DFT results

## AlN, substitutional iridium impurity at the aluminum site, charge -1, spin 3/2, about C3v symmetry, nucleus: Al with 4 N at 1.84 to 1.91 Å, 3.01 Å from the atom with the most spin, mean of 3 alike
DD-PBE0 on HSE06 geometries results
remark: the isotropic part lacks core polarization
isotropic ²⁷Al hyperfine coupling a: 3.89 MHz
axial ²⁷Al hyperfine coupling b (A∥ = a + 2b): 0.56 MHz